First-principles data

single Co atom adsorbed on the Cu(100) surface at a biaxial tensile strain of 1.5% / transition-state theory on PBEsol with r2SCAN+rVV10's prefactor (remark: not checked against measurements) / rate per path of hopping in the easiest direction (25 °C) 0.16 s⁻¹ / rate per path of hopping in the easiest direction (100 °C) 80 s⁻¹ / rate per path of hopping in the easiest direction (250 °C) 92000 s⁻¹ / rate per path of hopping in the easiest direction (400 °C) 4.6e+06 s⁻¹